Computed values

a-InGaZnO (In:Ga:Zn = 2:1:2), In atom (bonded to 5 O; 3.73 Å from the defect) at interstitial H (charge -1; as H on metal; nearest metals Zn at 1.8 Å, In at 1.9 Å, Zn at 2.4 Å, In at 3.3 Å and Zn at 3.4 Å)
functional: LAK on r2SCAN geometries
remark: such values missed their lab check, which had only other elements; a learned potential made the glass; usually not the lowest form at this charge
¹¹⁵In nuclear quadrupole coupling constant (C_Q): 161 MHz

breakup of the free WCl<sub>3</sub>(NH<sub>2</sub>)⁻ ion into separated WCl<sub>3</sub> and NH<sub>2</sub>⁻ fragments
functional: ωB97M-V//ωB97X-D3(BJ)
remark: not checked against measurements
energy change on dissociation at 0 K: 4.94 eV

gas-phase dissociative ionization e⁻ + AlH(NEt2) → AlH⁺ + NEt2 + 2 e⁻
functional: r2SCAN-D4//ωB97X-D3(BJ)
remark: not checked against measurements
thermodynamic threshold (T = 0 K): 10.58 eV

Si<sub>3</sub>Ti<sub>5</sub> in No. 193, sodium atom occupying a silicon lattice site
functional: r2SCAN
remark: not checked against measurements
Na impurity formation energy, referenced to bulk Na and bulk Si: 5.73 eV

gaseous Zr(OiPr)2, name: diisopropoxozirconium
functional: ωB97M-V//ωB97X-D3(BJ)
remark: a ground state's spin is unsure; spin-contaminated
triplet energy relative to the singlet (without ZPE): 0.13 eV

hydroxylated monoclinic ZrO<sub>2</sub> (-111) surface with a bridging OH density of 4.5 nm⁻², reaction O-H* + Hf(NMe2)4 → O-Hf(NMe2)3* + HNMe2 (Hf(NMe2)4 = tetrakis(dimethylamido)hafnium) at a full inhibitor layer of butanethiol (bound by BuSH + OH* → C4H9S* + H2O; 3.0 per nm²), less one molecule per cell,, 1.33 nm² supercell
functional: r2SCAN+rVV10
remark: an unconfirmed saddle
Bader charge on the reacting H atom in the transition state: 0.60 e
Bader charge on the reacting Hf atom in the transition state: 2.51 e
Bader charge on the reacting N atom in the transition state: -1.23 e

GaInO<sub>4</sub>Zn in No. 10, fluorine interstitial defect, ordered cations, ground-state configuration in each charge state
functional: r2SCAN
remark: not checked against measurements
algebraically smallest eigenvalue of P<sub>ij</sub>, the elastic dipole tensor, in the -1 charge state with E<sub>F</sub> at the valence-band edge (positive if the crystal expands): 1.5 eV
intermediate principal double-force moment of the defect (elastic dipole, positive = expansive), charge -1, Fermi level at the top of the valence band: 9.0 eV
most positive principal value of the elastic dipole tensor for charge state -1, Fermi level pinned at the VBM (positive for an expansive defect): 12.5 eV

La in place of Hf paired with a vacancy of O at the 180° domain wall on (010) in polar orthorhombic (Pca21) HfO2, with the tetragonal pattern kept and the polar layers in register, charge +1, defect at (0, 0, 0) and (-0.25, -0.25, -0.25) of the non-polar parent's cell, 3-fold O site, one defect per 53 Å² of wall
functional: PBEsol on r2SCAN+rVV10 geometries
remark: not checked against measurements; the defect's form is only metastable; uncorrected for its images' field, which can attract the wall; the defect changes its form as the wall passes
abs(ΔE) between the two domains: 0.273 eV

the gas-phase abstraction Pt(acac)2 + OH → Pt(CH3C(O)CHC(CH2)O)(acac) + H2O, acac: acetylacetonate
functional: transition-state theory with Eckart tunneling on PBE0-D3(BJ)//ωB97X-D3(BJ)
remark: not checked against measurements
log₁₀[k<sub>∞</sub>(100 °C)/(cm³ molec⁻¹ s⁻¹)]: -10.4
log₁₀[k<sub>∞</sub>(200 °C)/(cm³ molec⁻¹ s⁻¹)]: -10.8
log₁₀[k<sub>∞</sub>(300 °C)/(cm³ molec⁻¹ s⁻¹)]: -11.0
log₁₀[k<sub>∞</sub>(400 °C)/(cm³ molec⁻¹ s⁻¹)]: -11.2

amorphous SiO2 with one OH group to six Si (modelled as Si36O75H6), reaction Si-OH + H2 → Si-H + H2O of one molecule with one Si-OH bond, at one 1.62 Å bond picked as typical, with the attacked Si bonded to 4 O, and the leaving O to 1 H and 1 Si at an angle of 124° to the bond
functional: rev-vdW-DF2 on r2SCAN+rVV10 geometries
remark: barely checked against measurements; the glass is a bond-switching model; probably about 0.2 eV too low, to judge by coupled cluster on molecules
E(TS) − E(free molecule) − E(empty glass): 2.22 eV
activation energy relative to the molecule's lowest-energy state next to the bond: 2.13 eV

P substituting for Si at the Σ5 (310)[001] symmetric tilt grain boundary in fluorite CoSi<sub>2</sub>, A = 0.89 nm² per solute
functional: r2SCAN
remark: not checked against measurements; the host has moments that may be an artifact; the fracture surfaces are metastable
effect of solute on work of separation, per solute atom, Rice-Wang (positive = cohesion-enhancing, negative = embrittling), ground-state solute site on either fracture surface: -0.55 eV
change in ideal work of separation per area, solute in its most stable free-surface site on either side: -0.10 J m⁻²
E(solute at its most stable site on either fracture surface) − E(solute substituted in bulk CoSi<sub>2</sub>): -1.14 eV

SiHI* → SiI* + H* on Cu(111)
functional: harmonic transition-state theory on rev-vdW-DF2
remark: this method missed its lab check on barriers
log₁₀ of the forward rate constant k<sub>f</sub> (s⁻¹) at 200 °C: 9.0
log₁₀ of the forward rate constant k<sub>f</sub> (s⁻¹) at 300 °C: 9.6
log₁₀ of the forward rate constant k<sub>f</sub> (s⁻¹) at 400 °C: 10.1
log10(k<sub>rev</sub>/s⁻¹) at 300 °C, per site at unit coverages: 10.6

F on O's site in amorphous In-Zn oxide (In:Zn = 1:1), at an O site originally bonded to Zn at 1.96 Å, In at 2.09 Å, In at 2.14 Å, Zn at 2.22 Å
functional: HSE06
remark: a learned potential made the glass; not checked against measurements; one site in one model
O vacancy filling energy relative to ½F<sub>2</sub> (q = 0 empty, q = +1 filled, E<sub>F</sub> at the CBM, negative if exothermic): -4.82 eV
O vacancy filling energy relative to ½F<sub>2</sub> (q = +2 empty, q = +1 filled, E<sub>F</sub> at the CBM, negative if exothermic): -4.05 eV

bare Rh(111), Cl atom (bonded to 3 Rh of the surface) of reacted AlCl3 (split into AlCl2 (on Rh) and Cl (on Rh)), coverage 1.01 per nm²
functional: RPBE ΔSCF on r2SCAN+rVV10 geometries
remark: its lab check passed, but had no case like this; other products may be lower
binding energy E<sub>b</sub> of the chlorine 2p3/2 level with respect to the Fermi energy after calibration to one experimental line: 198.81 eV

an O vacancy near the interface of nitrided SiO2 on the polar faces of 4H-SiC, 3.9 Å into the amorphous SiO2 from interface 1, the Si face, (0001), of 4H-SiC against nitrided SiO2, at a site bonded to 2 Si
functional: r2SCAN
remark: one site in one model; not converged with the cell's size; the same calculation in HSE06 missed its lab check
effective U for charge state +1: -0.77 eV

gas-phase ion-pair formation e⁻ + MoMeCl4 → MoCl4⁻ + CH3⁺ + e⁻
functional: CCSD(T)//ωB97X-D3(BJ)
remark: not checked against measurements; some of this molecule's thresholds have a large triples correction
thermodynamic threshold (T = 0 K): 8.02 eV

a-InGaZnO (In:Ga:Zn = 1:1:4), O atom (neighbours Ga at 1.82 Å (which has 4 O), Zn at 1.92 Å (4 O), In at 2.15 Å (4 O); 2.68 Å from the defect) at an O vacancy (charge +2; the missing O was bonded to 2 Ga and 1 Zn; nearest metals Zn at 2.6 Å, Ga at 3.0 Å, Zn at 3.1 Å, Ga at 3.1 Å and In at 3.1 Å), broadened by 1 eV, energy scale aligned to the experimental peak of ZnO
functional: LAK with a full core hole on r2SCAN geometries
remark: such values missed their lab check; a learned potential made the glass; includes a lasting rearrangement of the glass
O K-edge onset energy (σ = 0.25 Mb): 531.94 eV
O K-edge XAS centroid (528–548 eV): 538.55 eV
photon energy of the 1st of 2 absorption maxima at the oxygen K edge: 535.4 eV
energy position of oxygen K-edge XANES peak 2 of 2: 546.4 eV

gas-phase ion-pair formation e⁻ + InMe(NiPr2) → In(NiPr2)⁺ + CH3⁻ + e⁻
functional: PBE0-D3(BJ)//ωB97X-D3(BJ)
remark: not checked against measurements
thermodynamic threshold (T = 0 K): 7.32 eV

dissociation of adsorbed CH<sub>3</sub>O into HCHO* and H* on Si-terminated NbSi<sub>2</sub>(10-12)
functional: r2SCAN+rVV10//rev-vdW-DF2
remark: the same calculation in rev-vdW-DF2 missed its lab check
barrier height from the adsorbed reactant to the transition state: 1.51 eV

tetragonal P4mm BaTiO<sub>3</sub>(001) slab between two Ru-terminated RuAl(001) contacts held at the same potential, 17 cation layers, TiO<sub>2</sub>-terminated, CsCl-type RuAl strained to match the film, abrupt interfaces, single domain
functional: r2SCAN+rVV10
remark: not checked against measurements
minimum in-plane principal strain applied to the electrode to match the film (positive for tension): -5.9 %
principal strain ε<sub>max</sub> of the electrode constrained to the film lattice (negative if compressive): -5.9 %

HfSiTe in No. 129, after r2SCAN structural relaxation
functional: r2SCAN+SOC
remark: without dispersion, so weakly bound layers or chains may lie too far apart
Sharvin conductance per unit area through the (001) plane: 0.0609 ×10¹⁵ S/m²
Sharvin conductance per unit area through the (100) plane: 0.323 ×10¹⁵ S/m²
Sharvin conductance per unit area through the (110) plane: 0.312 ×10¹⁵ S/m²
Sharvin conductance per unit area through the (101) plane: 0.306 ×10¹⁵ S/m²
Sharvin conductance per unit area through the (111) plane: 0.303 ×10¹⁵ S/m²

gas-phase dissociative ionization e⁻ + InMe2(tBu) → InMe(tBu)⁺ + CH3 + 2 e⁻
functional: r2SCAN-D4//ωB97X-D3(BJ)
remark: not checked against measurements
thermodynamic threshold (T = 0 K): 8.04 eV

In-Ga-O in the amorphous phase (In:Ga at. ratio 2:1), O atom (bonded to 3 In and 1 Ga; 3.20 Å from the defect) at an O vacancy (charge 0; the missing O was bonded to 1 In and 2 Ga; nearest metals In at 1.7 Å, Ga at 1.8 Å, Ga at 2.5 Å, Ga at 3.3 Å and In at 3.4 Å)
functional: r2SCAN
remark: not checked against measurements; a learned potential made the glass; includes a lasting rearrangement of the glass; with the core hole its sign may differ
initial-state O 1s core-level binding energy shift relative to the O average in the defect-free film: 0.30 eV
initial-state O 1s core-level binding energy shift relative to the same atom in the defect-free structure: -0.16 eV

Ru(0001)-(2×2) with 0.25 ML of O in hcp sites, C atom (in C7H9; bonded to H and 2 C, and to Ru of the surface; C-C 1.43 to 1.45 Å, C-surface Ru 2.23 Å; one of 3 alike) of the adsorbed product of the step Ru(EtCp)2 → Ru(EtCp)* + EtCp*, surface coverage 0.99 nm⁻²
functional: r2SCAN+rVV10
remark: the product may have lower forms
carbon–hydrogen bond length: 1.08 angstrom
z coordinate relative to the highest non-hydrogen atom of the slab without adsorbate: 1.1 angstrom